First-principles data

HfO₂, polar orthorhombic Pca21 structure, O sublattice 3.12% vacant with no charge compensation, zero stress, Hf₃₂O₆₂ supercell, lowest-energy unconstrained polarization switching path found for 32 formula units by r²SCAN+rVV10 (remark: not checked against measurements; may be too low; a path that begins at a vacancy wasn't tried) => ΔEsw (switching barrier) 60.3 meV per formula unit
clean Al(100) surface after uptake of 12.6 O atoms/nm², reaction H2O(g) → O(surface) + H2(g), surface unit cell of 1.27 nm² by rev-vdW-DF2//r²SCAN+rVV10 (remark: r2SCAN+rVV10 missed its lab check; a rebuilt layer, which a real surface needn't reach) => ΔEr averaged over coverage from 0 to this value -2.48 eV
Ti-doped 180° (100) domain wall (Ti on the Hf site) in the polar orthorhombic Pca2_1 phase of Hf₀.₅Zr₀.₅O₂, with the tetragonal pattern reversed and the polar layers in register, cations ordered in planes that alternate along c, charge 0, defect at (0, 0, 0) of the non-polar parent's cell, one defect per 51 Å² of wall by r²SCAN on r²SCAN+rVV10 geometries (remark: not checked against measurements) => abs(ΔE) between the two domains 0.003 eV
c-In₂O₃, fluorine-nitrogen pair (F_O–N_O), charge +1, spin 1/2, about C1 symmetry, nucleus: O with 4 In at 2.17 to 2.22 Å, 2.91 Å from the atom with the most spin by r²SCAN on HSE06 geometries (remark: in a test radical the isotropic part was over 25% off the all-electron value) => a_iso(¹⁷O) -9.34 MHz, ¹⁷O anisotropic hfi parameter (A∥ − a)/2 -7.95 MHz
a-InZnO (In:Zn = 1:5), O atom (bonded to 1 In and 3 Zn; 2.82 Å from the defect) at an O vacancy holding one H (charge -1; as H on metal; the missing O was bonded to 4 Zn; nearest metals Zn at 1.8 Å, Zn at 1.9 Å, Zn at 2.4 Å, Zn at 2.6 Å and Zn at 3.2 Å) by HSE06 on r²SCAN geometries (remark: such values missed their lab check; a learned potential made the glass; it may ionize in a larger cell; metals trap two of the electrons, and in HSE06 such forms are almost never as stable as charge +1) => C_Q(¹⁷O) -1.80 MHz
amorphous Si3N4 with 4.3 NH2 and 4.3 NH per nm², reaction [C5H7O2]* + HfCp2Cl2 → Cl* + [C5H7O2]Hf(C5H5)2Cl (HfCp2Cl2 = dichlorobis(cyclopentadienyl)hafnium) at a full inhibitor layer of acetylacetone (enol) (bound by Hacac + NH2* → C5H7O2* + NH3; 3.4 per nm²), less one molecule per cell,, 1.16 nm² cell by ωB97M-V//r²SCAN+rVV10 (remark: not checked against measurements; a spectator ligand has slipped on or left its metal; its edge-sharing tetrahedra may be unusually reactive; one patch of a glass that a learned potential made; the slab has a lower form) => energy of the adsorbed products relative to the separated reactants -0.29 eV
removal of one chlorine atom from an isolated WF₂Cl₂ molecule to leave WF₂Cl by r²SCAN-D4//ωB97X-D3(BJ) (remark: not checked against measurements) => bond strength (BDE, 0 K) 3.87 eV
non-crystalline Al₂O₃ with 7.2 surface OH groups per square nanometer, reaction O-H* + WF6 → O-WF5* + HF at a full inhibitor layer of acetic acid (bound by AcOH + OH* → C2H3O2* + H2O; 5.4 per nm²), less one molecule per cell,, 1.11 nm² surface unit cell by rev-vdW-DF2//r²SCAN+rVV10 (remark: not checked against measurements; one patch of a glass that a learned potential made; the reference layer relaxed to a lower form; the slab has a lower form) => apparent activation energy relative to the separated reactants 1.33 eV, ETS − EIS, with the adsorbed state as initial state (IS) 1.70 eV, transition-state energy difference between the inhibited and uninhibited surfaces (inhibited − uninhibited, each at its best site) 1.80 eV, energy of the adsorbed products relative to the separated reactants 0.88 eV, energy of the separated products relative to the separated reactants 0.54 eV